Calculations on lanthanum oxyselenide (I4/mmm, #139) (-1% biaxial strain in the (001) plane) with PBEsol yield an elastic strain energy of 2.470 meV per atom and an average in-plane stress (σxx + σyy)/2 (tensile > 0) of -1.897 GPa.